DFT results

ErAlGe (space group Cmcm); DFT-r2SCAN; electron occupation of the 4p subshell per germanium atom 3.0; occupied Ge 4p band center relative to the Fermi level -3.08 eV
titanite-type AlCaO5Ta; DFT-r2SCAN; electron occupation of the 3p subshell per aluminum atom 0.7; mean energy of the filled aluminum 3p states measured from the valence band edge -3.07 eV; electron occupation of the 5d subshell per tantalum atom 2.3; mean energy of the filled tantalum 5d states measured from the valence band edge -3.57 eV; electron occupation of the 2p subshell per oxygen atom 5.1; mean energy of the filled oxygen 2p states measured from the valence band edge -2.04 eV
Sc2GeBr2 (space group R-3m); r²SCAN+rVV10; electron occupation of the 4p subshell per bromine atom 5.4; mean energy of the filled bromine 4p states measured from the valence band edge -4.56 eV
C11H12Cl2N2OS2 (space group P-1); r²SCAN+rVV10; electron occupation of the 2p subshell per nitrogen atom 3.2; mean energy of the filled nitrogen 2p states measured from the valence band edge -4.29 eV; electron occupation of the 3p subshell per sulfur atom 3.8; mean energy of the filled sulfur 3p states measured from the valence band edge -2.96 eV; electron occupation of the 3p subshell per chlorine atom 5.0; mean energy of the filled chlorine 3p states measured from the valence band edge -3.60 eV
NiCr5S8 (nickel chromium sulfide) (space group P-1); DFT-r2SCAN; electron occupation of the 3d subshell per nickel atom 8.6; occupied Ni 3d band center relative to the Fermi level -2.72 eV; electron occupation of the 3d subshell per chromium atom 4.7; occupied Cr 3d band center relative to the Fermi level -2.98 eV; electron occupation of the 3p subshell per sulfur atom 4.7; occupied S 3p band center relative to the Fermi level -4.16 eV
ordered Mg0.75Zn0.25Cu2 (space group R3m); DFT-r2SCAN; electron occupation of the 3d subshell per copper atom 9.8; occupied Cu 3d band center relative to the Fermi level -3.18 eV; electron occupation of the 3d subshell per zinc atom 10; occupied Zn 3d band center relative to the Fermi level -7.48 eV
KAgMoBr6 (potassium silver molybdenum bromide) (space group C2/c); r²SCAN+U+rVV10; electron occupation of the 4p subshell per bromine atom 5.4; mean energy of the filled bromine 4p states measured from the valence band edge -1.97 eV
ZrCo2Ga5 intermetallic (space group I4/mmm); DFT-r2SCAN; electron occupation of the 4d subshell per zirconium atom 3.3; occupied Zr 4d band center relative to the Fermi level -2.52 eV; electron occupation of the 3d subshell per cobalt atom 8.0; occupied Co 3d band center relative to the Fermi level -1.71 eV; electron occupation of the 4s subshell per gallium atom 1.0; occupied Ga 4s band center relative to the Fermi level -6.97 eV
Ba2Au3Zn intermetallic (space group Fmmm); DFT-r2SCAN; electron occupation of the 5p subshell per barium atom 6.0; occupied Ba 5p band center relative to the Fermi level -14.06 eV; electron occupation of the 5d subshell per gold atom 9.8; occupied Au 5d band center relative to the Fermi level -4.60 eV; electron occupation of the 3d subshell per zinc atom 10; occupied Zn 3d band center relative to the Fermi level -7.69 eV
La6SnBi intermetallic (space group P4/mmm); DFT-r2SCAN; electron occupation of the 5p subshell per tin atom 2.9; occupied Sn 5p band center relative to the Fermi level -1.81 eV; electron occupation of the 6s subshell per bismuth atom 1.6; occupied Bi 6s band center relative to the Fermi level -11.02 eV; electron occupation of the 6p subshell per bismuth atom 3.5; occupied Bi 6p band center relative to the Fermi level -2.73 eV
CsH2SI (space group Pmma); r²SCAN+rVV10; electron occupation of the 5p subshell per cesium atom 6.0; mean energy of the filled cesium 5p states measured from the valence band edge -7.24 eV; electron occupation of the 1s subshell per hydrogen atom 0.6; mean energy of the filled hydrogen 1s states measured from the valence band edge -5.31 eV; electron occupation of the 3p subshell per sulfur atom 4.5; electron occupation of the 5p subshell per iodine atom 5.7
Ag4F3O (space group C2/m); DFT-r2SCAN; electron occupation of the 4d subshell per silver atom 9.8; occupied Ag 4d band center relative to the Fermi level -2.30 eV; electron occupation of the 2p subshell per oxygen atom 5.0; occupied O 2p band center relative to the Fermi level -3.06 eV; electron occupation of the 2p subshell per fluorine atom 5.7; occupied F 2p band center relative to the Fermi level -4.53 eV
ZnCrPa2O8 (space group C2/m); DFT-r2SCAN; electron occupation of the 5f subshell per protactinium atom 1.5; mean energy of the filled protactinium 5f states measured from the valence band edge -2.43 eV; electron occupation of the 2p subshell per oxygen atom 4.7; mean energy of the filled oxygen 2p states measured from the valence band edge -2.84 eV
SnP4O12 (space group Pbcn); DFT-r2SCAN; electron occupation of the 2p subshell per oxygen atom 5.0; mean energy of the filled oxygen 2p states measured from the valence band edge -3.23 eV
AuGeHf4N2 (space group P-6m2); DFT-r2SCAN; electron occupation of the 5d subshell per hafnium atom 2.8; occupied Hf 5d band center relative to the Fermi level -3.39 eV; electron occupation of the 5d subshell per gold atom 9.5; occupied Au 5d band center relative to the Fermi level -4.96 eV; electron occupation of the 4s subshell per germanium atom 1.4; occupied Ge 4s band center relative to the Fermi level -9.27 eV
TlNbO3 (thallium niobium oxide) (space group R-3); r²SCAN+rVV10; electron occupation of the 2p subshell per oxygen atom 4.8; mean energy of the filled oxygen 2p states measured from the valence band edge -3.31 eV
La2RhPt intermetallic (space group Amm2); DFT-r2SCAN; electron occupation of the 5d subshell per lanthanum atom 2.1; occupied La 5d band center relative to the Fermi level -2.53 eV; electron occupation of the 4f subshell per lanthanum atom 0.2; occupied La 4f band center relative to the Fermi level -2.19 eV; electron occupation of the 4d subshell per rhodium atom 8.4; occupied Rh 4d band center relative to the Fermi level -2.16 eV
Ba2AlGe (space group P21/m); DFT-r2SCAN; electron occupation of the 5p subshell per barium atom 6.0; occupied Ba 5p band center relative to the Fermi level -14.16 eV; electron occupation of the 3p subshell per aluminum atom 2.6; occupied Al 3p band center relative to the Fermi level -1.92 eV; electron occupation of the 4s subshell per germanium atom 1.5; occupied Ge 4s band center relative to the Fermi level -8.04 eV
Pt4B (platinum boride) (space group I4_1/amd); DFT-r2SCAN; electron occupation of the 5d subshell per platinum atom 8.9; occupied Pt 5d band center relative to the Fermi level -3.32 eV; electron occupation of the 2p subshell per boron atom 2.4; occupied B 2p band center relative to the Fermi level -5.86 eV
K6GaBi3 intermetallic (space group P2_1/m); r²SCAN+rVV10; electron occupation of the 3p subshell per potassium atom 6.0; mean energy of the filled potassium 3p states measured from the valence band edge -15.15 eV; electron occupation of the 4s subshell per gallium atom 1.2; mean energy of the filled gallium 4s states measured from the valence band edge -6.08 eV; electron occupation of the 4p subshell per gallium atom 2.1; electron occupation of the 6s subshell per bismuth atom 1.7
Sc4Mo2Al3C3 (scandium molybdenum aluminum carbide) (space group C2/c); DFT-r2SCAN; electron occupation of the 3d subshell per scandium atom 1.8; occupied Sc 3d band center relative to the Fermi level -2.19 eV; electron occupation of the 4d subshell per molybdenum atom 5.1; occupied Mo 4d band center relative to the Fermi level -2.90 eV; electron occupation of the 3p subshell per aluminum atom 2.3; occupied Al 3p band center relative to the Fermi level -2.44 eV
CeIrIn intermetallic (space group P-62m); DFT-r2SCAN; electron occupation of the 5d subshell per cerium atom 2.4; occupied Ce 5d band center relative to the Fermi level -2.53 eV; electron occupation of the 4f subshell per cerium atom 1.1; occupied Ce 4f band center relative to the Fermi level -0.74 eV; electron occupation of the 5d subshell per iridium atom 8.0; occupied Ir 5d band center relative to the Fermi level -2.44 eV
Y3Co3Ga8 intermetallic (space group Immm); DFT-r2SCAN; electron occupation of the 4d subshell per yttrium atom 2.2; occupied Y 4d band center relative to the Fermi level -2.59 eV; electron occupation of the 3d subshell per cobalt atom 7.8; occupied Co 3d band center relative to the Fermi level -2.27 eV; electron occupation of the 4s subshell per gallium atom 1.0; occupied Ga 4s band center relative to the Fermi level -7.06 eV
La2IrIn intermetallic (space group Cmcm); DFT-r2SCAN; electron occupation of the 5d subshell per lanthanum atom 2.1; occupied La 5d band center relative to the Fermi level -2.18 eV; electron occupation of the 4f subshell per lanthanum atom 0.2; occupied La 4f band center relative to the Fermi level -1.99 eV; electron occupation of the 5d subshell per iridium atom 8.0; occupied Ir 5d band center relative to the Fermi level -2.66 eV
O7P2V (space group P-1); r²SCAN+U; electron occupation of the 3d subshell per vanadium atom 2.9; mean energy of the filled vanadium 3d states measured from the valence band edge -3.86 eV; electron occupation of the 3p subshell per phosphorus atom 1.1; mean energy of the filled phosphorus 3p states measured from the valence band edge -6.50 eV; electron occupation of the 2p subshell per oxygen atom 5.0; mean energy of the filled oxygen 2p states measured from the valence band edge -4.13 eV
ErAl3C3 (space group P63/mmc); DFT-r2SCAN; electron occupation of the 5d subshell per erbium atom 2.0; electron occupation of the 3p subshell per aluminum atom 1.5; electron occupation of the 2p subshell per carbon atom 3.8; mean energy of the filled carbon 2p states measured from the valence band edge -2.99 eV
Co5Zn2AlB2 (cobalt zinc aluminum boride) (space group P4/mbm); DFT-r2SCAN; electron occupation of the 3d subshell per cobalt atom 8.0; occupied Co 3d band center relative to the Fermi level -1.78 eV; electron occupation of the 3d subshell per zinc atom 10; occupied Zn 3d band center relative to the Fermi level -7.19 eV; electron occupation of the 3p subshell per aluminum atom 2.6; occupied Al 3p band center relative to the Fermi level -3.92 eV
CrCmO4Cl (space group C2/m); DFT-r2SCAN; electron occupation of the 3d subshell per chromium atom 3.9; mean energy of the filled chromium 3d states measured from the valence band edge -4.73 eV; number of electrons in occupied 6d states per curium atom 1.1; centroid of the occupied Cm 6d PDOS (VBM set to zero) -3.29 eV; number of electrons in occupied 5f states per curium atom 7.1; centroid of the occupied Cm 5f PDOS (VBM set to zero) -1.12 eV
CsBaBiCl6 (cesium barium bismuth chloride) (space group P-31c); r²SCAN+rVV10; electron occupation of the 5p subshell per cesium atom 6.0; mean energy of the filled cesium 5p states measured from the valence band edge -6.08 eV; electron occupation of the 5p subshell per barium atom 6.0; mean energy of the filled barium 5p states measured from the valence band edge -10.80 eV; electron occupation of the 6s subshell per bismuth atom 2.0; mean energy of the filled bismuth 6s states measured from the valence band edge -8.53 eV
Ca4F2O3 (space group C2/m); DFT-r2SCAN; electron occupation of the 2p subshell per oxygen atom 5.4; mean energy of the filled oxygen 2p states measured from the valence band edge -0.75 eV; electron occupation of the 2p subshell per fluorine atom 5.8; mean energy of the filled fluorine 2p states measured from the valence band edge -4.29 eV
Y6IrCu5 (space group Cmmm); DFT-r2SCAN; electron occupation of the 4d subshell per yttrium atom 2.2; occupied Y 4d band center relative to the Fermi level -2.13 eV; electron occupation of the 5d subshell per iridium atom 8.1; occupied Ir 5d band center relative to the Fermi level -2.60 eV; electron occupation of the 3d subshell per copper atom 9.7; occupied Cu 3d band center relative to the Fermi level -3.12 eV
EuN7Si4Y (space group P6_3mc); DFT-r2SCAN; electron occupation of the 5d subshell per europium atom 0.9; mean energy of the filled europium 5d states measured from the valence band edge -4.65 eV; electron occupation of the 4f subshell per europium atom 7.0; mean energy of the filled europium 4f states measured from the valence band edge -0.15 eV; electron occupation of the 4d subshell per yttrium atom 1.3; mean energy of the filled yttrium 4d states measured from the valence band edge -5.52 eV